Computed values

| compound | space group | functional | result |
|---|---|---|---|
| AlPS4 | P21/c | r²SCAN+rVV10 | hole DOS effective mass 2.7 mₑ; N_v at 300 K 1.1e+20 cm^-3; VB1–VB2 splitting 0.22 eV |
| Sb2Se3 | P2_1/c | r²SCAN+rVV10 | number of electrons in occupied 5s states per Sb atom 1.8; centroid of the occupied Sb 5s PDOS (E_VBM = 0) -8.43 eV; number of electrons in occupied 5p states per Sb atom 2.6; number of electrons in occupied 4p states per Se atom 4.4; centroid of the occupied Se 4p PDOS (E_VBM = 0) -2.39 eV |
| C6H8CdI2N4 | C2/c | r²SCAN+rVV10 shifted to the HSE06 gap | direct optical absorption onset E_onset at 1 μm⁻¹ 5.07 eV; calculated offset of the absorption onset above the band gap 0.64 eV; direct optical absorption onset E_onset at 10 μm⁻¹ 5.23 eV; α at 589 nm (direct transitions only) 0.00 per μm; maximum theoretical PV efficiency for a 0.5-micrometer-thick absorber (direct absorption only) 0.0 % |
| Sr6Ca2Co3Fe5O24 | P2 | r²SCAN+U | E_f -2.10 eV atom⁻¹ |
| clinopyroxene CoGeO3 | - | r²SCAN+U | mean net atomic charge of Co from Bader analysis 1.45 e; mean net atomic charge of Ge from Bader analysis 2.45 e; mean net atomic charge of O from Bader analysis -1.30 e |
| Ba3LaNp2O9 | Cm | HSE06 | calculated band-gap energy 2.76 eV |
| La2AgCuO2S2 | P-4m2 | r2SCAN | calculated band-gap energy 1.86 eV |
| InGaSn5 | P4/mmm | r2SCAN | mean net atomic charge of In from Bader analysis 0.14 e; mean net atomic charge of Ga from Bader analysis -0.13 e; mean net atomic charge of Sn from Bader analysis 0.00 e |
| NbRh2Pt6 | C2/m | r2SCAN | cohesive energy including spin-orbit coupling 5.64 eV atom⁻¹ |
| Ba2CrNpS6 | C2/m | r2SCAN | electron effective mass m* parallel to the reciprocal axis a* 0.60 mₑ; effective electron mass in the c direction 2.8 mₑ; m_e* along b 2.9 mₑ |
| KAgVBr6 | C2 | r²SCAN+U+rVV10 | net magnetization 0.00 Bohr magnetons per atom |
| Sc3NbPt12 | P4/mmm | r2SCAN | volume per atom 15.7 Å^3/atom |
| C10H20N4O4S | P-1 | HSE06 | calculated band-gap energy 4.54 eV |
| MgMnF5 | P-1 | r²SCAN+U | volume per atom 12.4 Å^3/atom |
| Zr7Ir2Te2 | Imm2 | r2SCAN | product of resistivity and electron mean free path along the least favourable axis 44.0 ×10⁻¹⁶ Ω m² |
| VMoGaC | P-3m1 | r2SCAN | V_zz at the V nucleus 1.01 ×10²¹ V/m²; V-site field-gradient asymmetry parameter 0.00; magnitude of e²qQ/h at the V site 1.27 MHz; highest zero-field quadrupole resonance frequency of the V nuclei 0.271 MHz; V_zz at the Mo nucleus 2.48 ×10²¹ V/m²; Mo-site field-gradient asymmetry parameter 0.00 |